First-principles data

monoclinic C<sub>8</sub>H<sub>20</sub>AuClN<sub>4</sub>O<sub>2</sub> (No. 15) | r2SCAN+rVV10 shifted to the HSE06 gap | refractive index along a* (λ = 589 nm): 1.68 | refractive index along the b axis at 589 nm: 1.72 | refractive index at 589 nm for light polarized along c: 1.80
Ta2Nb10RuAu3 (Pmmm) | DFT (r2SCAN) | DOS at E<sub>F</sub> with SOC: 1.12 per eV per atom
NbVAl6 (P4/mmm) | DFT (r2SCAN) | avg. Bader vol. (Nb): 20.8 Å^3 | avg. Bader vol. (V): 14.9 Å^3 | avg. Bader vol. (Al): 14.2 Å^3
hexagonal Tb(OH)<sub>3</sub> (No. 176) | r2SCAN shifted to the HSE06 gap | refractive index n (λ → ∞): 1.74 | electronic dielectric constant: 3.02 | refractive index n (λ = 589 nm): 1.76 | long-wavelength birefringence: 0.021 | optical anisotropy Δn (589 nm): 0.024 | Abbe number (ν<sub>d</sub>): 61